Calculated properties

formula & case & theory & remark & result \\
\hline
perovskite SrZrO3 with 1 Mg for Zr and 1 O vacancy in 8 formula units & lowest arrangement found, stress-free, space group P1 & DFT-PBEsol & not checked against measurements & lowest zone-center optical phonon frequency of the 39-atom cell without LO-TO splitting 60 1/cm; ω_max(Γ) (optical modes, 39-atom cell, no LO-TO splitting) 806 1/cm \\
perovskite (BaTiO3)_8 cell with Mg occupying 1 and Nb occupying 2 of the Ti positions & lowest-energy arrangement identified, zero stress, space group Cm (No. 8) & DFT-PBEsol & not checked against measurements & lowest zone-center optical phonon frequency of the 40-atom cell without LO-TO splitting 89 1/cm; ω_max(Γ) (optical modes, 40-atom cell, no LO-TO splitting) 788 1/cm \\
TiO2 (anatase, 16 f.u.) with Ti partially replaced by 3 V and 1 Li & lowest-energy config. found, stress σ = 0, s.g. P1 & DFT-PBEsol & not checked against measurements & lowest zone-center optical phonon frequency of the 48-atom cell without LO-TO splitting 56 1/cm; ω_max(Γ) (optical modes, 48-atom cell, no LO-TO splitting) 993 1/cm \\
perovskite cell of 8 SrTiO3 units with co-substitution of 1 Sr by Na and 1 Ti by Ta & single SQS, zero stress, space group Cm & DFT-PBEsol & not checked against measurements & lowest zone-center optical phonon frequency of the 40-atom cell without LO-TO splitting 31 1/cm; ω_max(Γ) (optical modes, 40-atom cell, no LO-TO splitting) 863 1/cm \\
perovskite cell of 8 CaTiO3 units with co-substitution of 1 Ca by Nd and 1 Ti by Al & one SQS realization, zero-stress geometry, s.g. P1 & DFT-PBEsol & not checked against measurements & lowest zone-center optical phonon frequency of the 40-atom cell without LO-TO splitting 59 1/cm; ω_max(Γ) (optical modes, 40-atom cell, no LO-TO splitting) 799 1/cm \\
SrHfO3 perovskite (2 Gd_Sr + 1 Sr vacancy per 8 f.u.) & lowest-energy configuration found, zero stress, space group Pm & DFT-PBEsol & not checked against measurements & lowest zone-center optical phonon frequency of the 39-atom cell without LO-TO splitting 61 1/cm; ω_max(Γ) (optical modes, 39-atom cell, no LO-TO splitting) 810 1/cm \\
a (001) superlattice of perovskite SrTiO3 and CaTiO3 & 3 and 1 cation planes in turn, stress-free, space group Pmc21 & DFT-PBEsol & not checked against measurements & lowest zone-center optical phonon frequency of the 80-atom cell without LO-TO splitting 47 1/cm; ω_max(Γ) (optical modes, 80-atom cell, no LO-TO splitting) 818 1/cm \\
CaTiO3 perovskite with 1 Ca→K and 1 Ti→Nb substitutions per 8 formula units & one SQS realization, zero-stress geometry, s.g. P1 & DFT-PBEsol & not checked against measurements & lowest zone-center optical phonon frequency of the 40-atom cell without LO-TO splitting 74 1/cm; ω_max(Γ) (optical modes, 40-atom cell, no LO-TO splitting) 822 1/cm \\